{"compound": "In13Mg11", "space_group": "Cmmm", "method": "DFT-r2SCAN", "⟨q_Bader⟩(Mg) [e]": 1.42, "⟨q_Bader⟩(In) [e]": -1.20}
{"compound": "Co7Y2", "space_group": "R-3m", "method": "DFT-r2SCAN", "⟨q_Bader⟩(Y) [e]": 1.58, "⟨q_Bader⟩(Co) [e]": -0.45}
{"compound": "IrMg4Y", "space_group": "Pmma", "method": "DFT-r2SCAN", "⟨q_Bader⟩(Y) [e]": 1.36, "⟨q_Bader⟩(Mg) [e]": 0.88, "⟨q_Bader⟩(Ir) [e]": -4.87}
{"compound": "InBiSeS2", "space_group": "P21/m", "method": "r²SCAN+rVV10", "⟨q_Bader⟩(Bi) [e]": 1.30, "⟨q_Bader⟩(In) [e]": 1.32, "⟨q_Bader⟩(Se) [e]": -0.78, "⟨q_Bader⟩(S) [e]": -0.92}
{"compound": "AlPdLa", "space_group": "Pbcm", "method": "DFT-r2SCAN", "⟨q_Bader⟩(La) [e]": 1.28, "⟨q_Bader⟩(Pd) [e]": -1.84, "⟨q_Bader⟩(Al) [e]": 0.56}
{"compound": "Zn3ScP3", "space_group": "P63/mmc", "method": "DFT-r2SCAN", "⟨q_Bader⟩(Sc) [e]": 1.74, "⟨q_Bader⟩(Zn) [e]": 0.67, "⟨q_Bader⟩(P) [e]": -1.25}
{"compound": "Ga2Ni3Fe", "space_group": "P-3m1", "method": "DFT-r2SCAN", "⟨q_Bader⟩(Fe) [e]": 0.47, "⟨q_Bader⟩(Ni) [e]": -0.35, "⟨q_Bader⟩(Ga) [e]": 0.29}
{"compound": "Mg4BaSi2", "space_group": "Cmmm", "method": "DFT-r2SCAN", "⟨q_Bader⟩(Ba) [e]": 1.17, "⟨q_Bader⟩(Mg) [e]": 0.84, "⟨q_Bader⟩(Si) [e]": -2.26}